DFT results

BEEF-vdW gives ZnP<sub>2</sub> [P6<sub>3</sub>/mmc, #194] (remark: without LO-TO splitting) a top zone-centre optical mode of 386 cm-1. DFT (r2SCAN) predicts that BeZn<sub>3</sub>O<sub>4</sub> [I-42m, #121] (at 7.5 GPa) (remark: without LO-TO splitting) has a top zone-centre optical mode of 727 cm-1. DFT-PBEsol predicts that AgAlSiSe<sub>4</sub> [I-4, #82] (+2% uniaxial strain along [001], other dimensions held) (remark: without LO-TO splitting) has a top zone-centre optical mode of 410 cm-1. DFT-PBEsol gives W<sub>2</sub>RuNi [Pmm2, #25] (remark: without LO-TO splitting) a top zone-centre optical mode of 238 cm-1. hybrid DFT (HSE06) predicts that HfPtNiCu [Pmmm] (remark: without LO-TO splitting) has a top zone-centre optical mode of 217 cm-1. MACE-MPA-0 (machine-learned potential) gives B20 PtAl (+3.6% uniaxial strain along [111], other dimensions held) (remark: without LO-TO splitting) a top zone-centre optical mode of 278 cm-1. rVV10 predicts that 3R-Lu<sub>2</sub>CCl<sub>2</sub> (at 3 GPa) (remark: without LO-TO splitting) has a top zone-centre optical mode of 545 cm-1. BEEF-vdW gives TiLi2 [P6/mmm] (remark: without LO-TO splitting) a top zone-centre optical mode of 320 cm-1. DFT-PBEsol predicts that CoNi<sub>5</sub> [P-62m, #189] (on the lattice of CoPd5) (remark: without LO-TO splitting) has a top zone-centre optical mode of 113 cm-1. DFT-PBEsol predicts that PdCuZnAl [P4mm] (remark: without LO-TO splitting) has a top zone-centre optical mode of 301 cm-1. r²SCAN+D3(BJ)-ATM predicts that RbSrCO<sub>3</sub>F [P-6m2, #187] (+2% biaxial strain in the (10-10) plane) (remark: without LO-TO splitting) has a top zone-centre optical mode of 1451 cm-1. DFT (r2SCAN) gives Sr3SeTe2 [P-3m1] (remark: without LO-TO splitting) a top zone-centre optical mode of 166 cm-1. DFT-PBEsol predicts that ScPt<sub>5</sub>Al<sub>2</sub> [I4/mmm, #139] (remark: without LO-TO splitting) has a top zone-centre optical mode of 362 cm-1. PET-OMat-S (machine-learned potential) gives Fe5Sn [Cmmm] (remark: without LO-TO splitting) a top zone-centre optical mode of 294 cm-1. DFT-PBEsol gives Mg<sub>2</sub>Zn<sub>2</sub>SnPbO<sub>8</sub> [C2/m, #12] (remark: without LO-TO splitting) a top zone-centre optical mode of 602 cm-1. HSE06+D3 predicts that SiBr<sub>4</sub> [I-42m, #121] (at 1 GPa) (remark: without LO-TO splitting) has a top zone-centre optical mode of 483 cm-1. DFT (r2SCAN) predicts that CsPSSe<sub>2</sub> [Immm, #71] (-0.8% uniaxial strain along [100]) (remark: without LO-TO splitting) has a top zone-centre optical mode of 518 cm-1. PET-OMAD-S (machine-learned potential) gives VMo<sub>2</sub> [I4/mmm, #139] (remark: without LO-TO splitting) a top zone-centre optical mode of 287 cm-1. GFN1-xTB (tight binding) predicts that In<sub>4</sub>NP<sub>2</sub>As [P-4m2, #115] (remark: without LO-TO splitting) has a top zone-centre optical mode of 387 cm-1. hybrid DFT (HSE06) gives InAl<sub>4</sub>NAs<sub>4</sub> [Imm2, #44] (remark: without LO-TO splitting) a top zone-centre optical mode of 483 cm-1. r²SCAN+rVV10 gives 2H-TaTe<sub>2</sub> (remark: without LO-TO splitting) a top zone-centre optical mode of 218 cm-1. DFT (r2SCAN) gives Zn<sub>4</sub>S<sub>2</sub>SeTe [Pm, #6] (remark: without LO-TO splitting) a top zone-centre optical mode of 310 cm-1. r²SCAN+D3(BJ) predicts that CsRbScInO<sub>4</sub> [P2/m, #10] (remark: without LO-TO splitting) has a top zone-centre optical mode of 506 cm-1. DFT-PBEsol gives SrAu<sub>2</sub>Si<sub>2</sub> [I4/mmm, #139] (remark: doubtful; without LO-TO splitting) a top zone-centre optical mode of 383 cm-1.